Q: What does r²SCAN give for ordered In0.4Ga0.2Al0.4As (space group C2)?
A: The effective mass of electrons is 0.08 m0.

Task: estimate the r²SCAN result for a film with its surfaces parallel to the (100) planes of ordered Mg0.25Zn0.75O (thickness ≈ 11 Å, Sn substituted for the outermost Zn).
Answer: E_vac − E_CBM 3.05 eV

Q: What does r²SCAN give for Cu_Ni (site 4 of 4) in Mn3Fe4Pd3Ni4 (space group P4mm) (Cu doping level: 25%)?
A: The DOS within ~0.4 eV of E_F is 0.681 states/eV per atom, the spin polarization near E_F is -57.60 %, the total magnetic moment per cell is 27.55 μ_B and the largest atomic spin magnetic moment is 4.126 μ_B.

Q: What does HSE06 give for a film with its surfaces parallel to the (10-10) planes of CaAg2In (film thickness ~8 Å, plane indexed on the ordered lattice)?
A: The DOS within ~0.2 eV of E_F is 0.480 states/eV per atom.

Q: What does HSEsol give for the (001) facet of perovskite YRuO3 (5.1-Å-thick slab)?
A: The largest atomic spin magnetic moment is 1.861 μ_B.

Q: What does PBEsol give for a neutral Sb vacancy in La5Ge2Sb (space group Fmmm) (32-atom cell, from the pure elements)?
A: The ΔE_f is 3.83 eV.

Q: What does HSE06 give for V_Cd[0] in ZrCd3 (space group Pm-3m) (32-atom cell, Cd-rich growth conditions) (remark: doubtful: it includes the strain energy of another functional's geometry)?
A: The ΔE_f is 1.81 eV.

Q: What does HSE06 give for O_i[0] in CaBi2ZrO6 (space group R3) (30-atom supercell, referenced to the pure elements)?
A: The ΔE_f is 0.85 eV.

Q: What does r2SCAN+rVV10 give for a neutral Nb vacancy (next to 12 Nb and 2 V) in Nb7V (space group I4/mmm) (32-atom cell)?
A: The DOS within ~0.4 eV of E_F is 1.345 states/eV per atom.

Task: estimate the r²SCAN result for CaY3Bi4 (space group P2/c).
Answer: E_f -1.06 eV per atom

Q: What does HSE06 give for V_O[0] (site 2 of 4) in Mg2GeSi2O8 (space group C2/m) (supercell size: 26 atoms)?
A: The greatest distance moved by any host atom is 0.807 Å.

Measurements on undoped CuInTe2 (chalcopyrite, I-42d) find a band gap of 0.95 eV (298 K).
Q: What does HSE06 give for W_In in CuInTe2 (space group I-42d) (W doping level: 10%)?
A: The calculated width of the largest electronic gap close to E_F is 0.694 eV, the calculated HOMO-LUMO energy gap ΔE_HL is 0.694 eV, the total magnetic moment per cell is 1 μ_B and the largest atomic spin magnetic moment is 0.747 μ_B.

Task: estimate the HSE12 result for the (110) facet of MnN (space group I4/m) (5.3-Å-thick slab).
Answer: calculated electronic band gap 0.00 eV

Task: estimate the HSE06 result for CsRbGeCl3Br (space group Amm2).
Answer: average distance between Rb and its 9 nearest neighbours 3.642 Å

Q: What does HISS give for V_Co[0] in Sc3CoIn2 (space group P4/mmm) (supercell size: 24 atoms)?
A: The DOS within ~0.4 eV of E_F is 0.306 states/eV per atom, the spin polarization near E_F is 3.06 % and the largest atomic spin magnetic moment is 1.808 μ_B.

Task: estimate the PBEsol result for Al_Sb[0] in Al6P2As3Sb (space group Pm) (72-atom supercell, referenced to the pure elements).
Answer: ΔE_f 2.29 eV